Calculated properties

Pr5GeSi2 in I4/mcm, tetragonal, (101) surface plane, terminated by a half layer of Pr over Pr and Si by r2SCAN → work function φ 2.7 eV
CuTe$_{2}$Y in P3m1, Mg substitutional on Y, in the growth that favours it most by r2SCAN+rVV10 with HSE06 band edges → formation energy with the Fermi level at midgap 0.02 eV
Ca$_{4}$NPSe (110) surface in Cmcm, top layer half a layer of Ca, then Ca, from the bulk band edges by HSE06 → ionization energy 2.4 eV
cubic MgO$_{2}$, O vacancy defect by DD-RSH-CAM → acceptor level (0/-) above E$_{v}$ 5.15 eV, acceptor level (0/-) below E$_{c}$ 4.13 eV, double acceptor level (-/2-) above E$_{v}$ 5.88 eV, double acceptor level (-/2-) below E$_{c}$ 3.40 eV
Cs2U2O7 in C2/m, (20-1) surface, ending in O over O and U, from the bulk band edges by HSE06 → E$_{vac}$ − E$_{CBM}$ 2.2 eV
CH3O3PPb in R-3, (10-10) surface, ending in H (out of H2O) over H, HC (out of H3CPO), H, H, CO, O (out of HO), H2P (out of H2CP), Pb, O, HO (out of H2O) and CO, from the bulk band edges by r2SCAN+rVV10 → E$_{vac}$ − E$_{CBM}$ 1.7 eV
O$_{4}$SrY$_{2}$ in Cmcm, O vacancy defect, site 4c at 0 0.45 0.25, in the growth that favours it most by r2SCAN with HSE06 band edges (remark: further charges may be stable) → formation energy with the Fermi level at midgap -1.48 eV
ordered Hg$_{0.5}$Cd$_{0.5}$S in Pmn2$_{1}$, F substitutional on S, site 2a at 0 0.42 0.12, in the growth that favours it most by r2SCAN+rVV10 with HSE06 band edges → formation energy with the Fermi level at midgap 0.60 eV
Na5Al3F14 in P4/mnc, (001) surface, ending in half a plane of Na over F, from the bulk band edges by HSE06 → ionization energy 7.6 eV
ordered Ga$_{0.5}$Al$_{0.5}$P in P$\bar{4}$m2, Ni substitutional on Ga, in the growth that favours it most by r2SCAN with HSE06 band edges → formation energy with the Fermi level at midgap 1.60 eV
Al$_{2}$O$_{9}$V$_{4}$ (001) surface in C2/c, top layer V, then 3 O by r2SCAN+U → m$_{loc}$ of the uppermost V sites 1.29 Bohr magnetons
Bi$_{3}$NbO$_{7}$ (010) surface in P$\bar{1}$, top layer Bi, then Bi and O by r2SCAN → depth of empty surface states below the conduction band minimum 0.13 eV, isotropic surface stress f (tensile positive) 0.2 N/m
Ba$_{2}$FFeO$_{3}$ (100) surface in P4/nmm, top layer Ba2FFeO3, then Ba2FFeO3 by r2SCAN+U → depth of empty surface states below the conduction band minimum 0.11 eV, isotropic surface stress f (tensile positive) 1.0 N/m
ordered BaZr$_{0.5}$Ti$_{0.5}$O$_{3}$ in Fm$\bar{3}$m, Ba vacancy hopping, ion charge: 2, path: the easiest by r2SCAN on a learned potential's paths → diffusion barrier 4.83 eV
CaCuAs in P63/mmc, interstitial Cu by r2SCAN with HSE06 band edges → transition level (+/-) above E$_{v}$ 0.14 eV, transition level (+/-) below E$_{c}$ 0.38 eV
CuLuSe$_{3}$Sr (011) surface in Cmcm, top layer Cu, then Se by r2SCAN → energy of occupied surface states above the valence band maximum 0.51 eV, isotropic surface stress f (tensile positive) 1.0 N/m
Ba6Si2O in P21/c, (001) surface, ending in 2 Ba over Ba, from the bulk band edges by HSE06 → ionization energy 2.4 eV
GeO$_{6}$Te$_{2}$ (010) surface in P2$_{1}$/c, top layer O, then O, TeO and Ge by r2SCAN → surface energy σ 0.8 J m⁻²
AlCs$_{3}$Ge$_{2}$O$_{7}$ (110) surface in C2/c, top layer half a layer of Cs$_{4}$O$_{2}$, then Ge, from the bulk band edges by r2SCAN → E$_{vac}$ − E$_{CBM}$ -0.2 eV
B$_{2}$FeIr$_{5}$Mg$_{2}$ (100) surface in P4/mbm, top layer Mg, then Ir by r2SCAN → work function φ 4.5 eV
Zn(Al$_{0.625}$Ga$_{0.375}$)$_{2}$O$_{4}$ in Fd$\bar{3}$m, configurationally random alloy by r2SCAN → E$_{mix}$ 5.5 meV per atom, enthalpic interaction parameter 0.082 eV per shared site, ρ 5.24 g/cm^3, excess volume over the linear Vegard interpolation between end members 0.0 %
Nb$_{0.25}$V$_{0.75}$As$_{2}$ in C2/m, configurationally random alloy by r2SCAN → ΔE$_{f}$ -0.5 eV atom⁻¹
B1 SSc (110) surface, top layer half a layer of SSc, then SSc by r2SCAN → surface energy σ 1.0 J m⁻²
double perovskite CoMnNd$_{2}$O$_{6}$ (10$\bar{1}$) surface, top layer O, then O and O by r2SCAN+U → outward displacement of the outermost O atoms relative to the slab centre -0.22 Å